Computed values

Formula, Space group, Functional, Remark, Formation energy referenced to the P6̄2m phases of ZrCoZn and ZrCoHg [meV per atom]
Zr3Co3ZnHg2, Amm2, r2SCAN, doubtful: the reference from which the result counts may be unsound, -35.68